{"compound": "adsorbate-free Si(001)-(2×1)", "system": "reaction SiH2Cl2(g) → SiHCl2* + H* (dissociative adsorption) at facing atoms of two dimer rows (bare Si and bare Si), 2.36 nm² simulation cell", "method": "r²SCAN+rVV10", "remark": "a state with two lone dangling bonds may have a lower, spin-polarized form", "ZPE contribution to the overall reaction energy, from the separated reactants to the product [eV]": 0.02}